First-principles data

## Ge, substitutional Si atom, charge state q = 0
DFT (r2SCAN) results
displacement of Si from the lattice site: 0.00 Å

## aluminum nitride (AlN), Si substitutional on Al, net charge +1 e
DFT (r2SCAN) results
displacement of Si from the lattice site: 0.01 Å

## zinc-blende GaAs in F-43m, Si on Ga's site, charge +1
DFT (r2SCAN) results
displacement of Si from the lattice site: 0.00 Å

## bixbyite In2O3 in Ia-3, Si on In's site, S6-symmetric In site, charge +1
DFT (r2SCAN) results
displacement of Si from the lattice site: 0.00 Å

## sapphire (Al$_{2}$O$_{3}$), Si substitutional on O, net charge +4, off-centre Si in the optimised geometry, akin to an interstitial with an adjacent vacancy
DFT (r2SCAN) results
displacement of Si from the lattice site: 1.17 Å